Computed values

We ran DFT-LDA on the lanthanum yttrium oxide La<sub>3</sub>YO (Pm-3m) and found that its formation energy from the elements is -1.26 eV per atom. We ran r2SCAN meta-GGA on Ag<sub>2</sub>HgS<sub>2</sub>SnTe<sub>2</sub> (Fmm2) and found that its formation energy from the elements is -0.22 eV per atom. We ran MS0 on the calcium bismuth tantalum oxide Ca<sub>2</sub>BiTaO<sub>6</sub> (R-3) and found that its formation energy from the elements is -2.65 eV per atom. We ran r2SCAN+D3(BJ) on the calcium scandium oxide Ca<sub>3</sub>Sc<sub>2</sub>O<sub>6</sub> (I4/mmm) and found that its formation energy from the elements is -3.41 eV per atom. When Cl<sub>2</sub>CuLi<sub>4</sub>N (Immm) is calculated with MACE-MPA-0+D3(BJ) (machine-learned potential), the formation energy from the elements is -1.17 eV per atom. When the rubidium thallium hafnium fluoride RbTlHfF<sub>6</sub> (P312) is calculated with vdW-DF3-opt2, the formation energy from the elements is -3.27 eV per atom. When intermetallic Ta<sub>2</sub>CrMn (P4/mmm) is calculated with RPA@r2SCAN, the formation energy from the elements is -0.14 eV per atom. We ran r2SCAN-L on TaPt8 (I4/mmm) and found that its formation energy from the elements is -0.40 eV per atom. When intermetallic AgRhPt<sub>2</sub>Al<sub>4</sub> (P4mm) is calculated with r2SCAN+SOC, the formation energy from the elements is -0.77 eV per atom. When Ca<sub>2</sub>Co<sub>3</sub>FeP<sub>2</sub>Si<sub>2</sub> (C2) is calculated with MACE-MPA-0 (machine-learned potential), the formation energy from the elements is -0.75 eV per atom. When Cd<sub>2</sub>KRbS<sub>4</sub>Sr (Cm) is calculated with DFT-LDA (remark: doubtful: it includes the strain energy of another functional's geometry), the formation energy from the elements is -1.24 eV per atom. When intermetallic MnNi<sub>2</sub>Zn<sub>4</sub> (R-3m) is calculated with HSE06 hybrid DFT (remark: doubtful), the formation energy from the elements is -0.18 eV per atom. We ran r2SCAN meta-GGA on the calcium sulfide CaS<sub>2</sub> (Immm) and found that its formation energy from the elements is -1.49 eV per atom. We ran r2SCAN meta-GGA on the strontium copper gallium nitride SrCuGaN (P4/nmm) and found that its formation energy from the elements is -0.51 eV per atom. We ran DFT (PBEsol) on HgTlGaSnBr4 (Cm) and found that its formation energy from the elements is -0.69 eV per atom. When ordered Hg<sub>0.25</sub>Cd<sub>0.75</sub>S<sub>0.5</sub>Te<sub>0.5</sub> (P3m1) is calculated with DFT-LDA, the formation energy from the elements is -0.40 eV per atom. When PbCd2Te3 (Imm2) is calculated with N12 (remark: doubtful: it includes the strain energy of another functional's geometry), the formation energy from the elements is -0.28 eV per atom. We ran HSE06 hybrid DFT on the titanium nickel germanide TiNi<sub>2</sub>Ge (P6<sub>3</sub>/mmc) (remark: doubtful: it includes the strain energy of another functional's geometry) and found that its formation energy from the elements is -0.57 eV per atom. We ran r2SCAN-L on ordered Cs<sub>0.5</sub>K<sub>0.5</sub>GaS<sub>2</sub> (I422) and found that its formation energy from the elements is -1.13 eV per atom. We ran LAK on half-Heusler GeInLi (remark: doubtful: it includes the strain energy of another functional's geometry) and found that its formation energy from the elements is -0.26 eV per atom. When the tin platinum selenide SnPt<sub>2</sub>Se<sub>6</sub> (P-3m1) is calculated with r2SCAN+D3(BJ), the formation energy from the elements is -0.44 eV per atom. When stannite-type CuGaSe<sub>4</sub>Zn<sub>2</sub> is calculated with PET-OMAD-S (machine-learned potential), the formation energy from the elements is -0.56 eV per atom. When CaMgSSe (Amm2) is calculated with TM, the formation energy from the elements is -1.69 eV per atom. When intermetallic VRh<sub>2</sub>Ir (Ama2) is calculated with vdW-DF3-opt2, the formation energy from the elements is -0.45 eV per atom.